Simulation summary

Q: What does HSE06+D3(BJ) give for C2H3AuClN (space group P2_1/m)?
A: The theoretical band gap is 4.58 eV.

Q: What does GGA-PBEsol give for SrCa3Ag (space group Pm-3m)?
A: The direction-averaged resistivity scaling figure of merit (ρ0λ) is 27.42 10⁻¹⁶ Ω m², the Poisson's ratio (Hill) is 0.287, the longitudinal acoustic velocity (polycrystalline average) is 3.700 km s⁻¹, the transverse elastic wave velocity in the polycrystal is 2.023 km s⁻¹ and the Debye temperature from elastic constants is 197.1 K.

Q: What does PET-MAD-S 1.6 (machine-learned potential) give for HfTa2W3 (space group Amm2) (remark: without LO-TO splitting)?
A: The ω_max(Γ) is 183 cm⁻¹.

Q: What does GGA-PBEsol give for CaTlO6Cl (space group P312)?
A: The formation energy is -0.52 eV per atom.

Task: estimate the rigid-ion Morse (force field) result for barium aluminum oxide (space group P6_322) (-1.5% uniaxial strain along [1-100]).
Answer: minimum optical phonon frequency ω_min at the Γ point (imaginary modes negative) 54.04 cm⁻¹

Task: estimate the GGA-PBEsol result for YIn3Sc4Te4 (space group I4mm).
Answer: density of electronic states g(E) within roughly 0.4 eV on either side of the Fermi level 0.885 states/eV per atom and maximum zone-centre phonon frequency ω_max of the modelled cell 255.9 cm⁻¹

Q: What does GGA-PBEsol give for ordered Hg0.8Zn0.2S0.8Te0.2 (space group Imm2)?
A: The formation energy is -0.28 eV per atom.

Q: What does r²SCAN give for Mg2CdZn2O5 (space group I-4m2)?
A: The minimum optical phonon frequency ω_min at the Γ point (imaginary modes negative) is 67.36 cm⁻¹, the direction-averaged optical dielectric constant is 3.829 and the direction-averaged n(0) is 1.957.

Task: estimate the r²SCAN+rVV10 result for BaBi2Al2O7 (space group R32) (+0.75% biaxial strain in the (0001) plane).
Answer: theoretical minimum direct band gap 3.951 eV

Q: What does r²SCAN give for Zn2HfSnO6 (space group P2_1/c)?
A: The average bond length from Hf to its 6 closest atoms is 2.088 Å and the average bond length from Sn to its 6 closest atoms is 2.068 Å.

Q: What does GGA-PBEsol give for MgHfZrPd (space group P4mm)?
A: The density of electronic states g(E) within roughly 0.2 eV on either side of the Fermi level is 0.565 states/eV per atom, the average Fermi velocity is 4.582 10⁵ m/s, the polycrystalline shear modulus in the Voigt-Reuss-Hill approximation is 45.29 GPa, the VRH-averaged elastic modulus E is 117.0 GPa, the elastic stiffness c11 is 162.5 GPa and the elastic stiffness c12 is 65.57 GPa.

Q: What does HSE give for germanium carbide (space group R-3m) (-1.5% biaxial strain in the (0001) plane)?
A: The theoretical band gap is 1.01 eV.